Formula, Case, Theory, Upward displacement of the N atom at 49.71 fs [Å], Upward displacement of the N atom at 64.56 fs [Å], Upward displacement of the N atom at 76.51 fs [Å], Upward displacement of the N atom at 90.89 fs [Å]
"GaN(0001), with three Cl for every four top Ga atoms", "recoil ejection of N from the surface, kick along the outward normal to the N atom, which has 4 N-Ga bonds to the surface and lies 2.76 Å below the highest atom, 1.05 nm² cell at 0 K, one trajectory after a recoil of 12.44 eV", r²SCAN molecular dynamics, 3.56, 4.08, 4.51, 5.02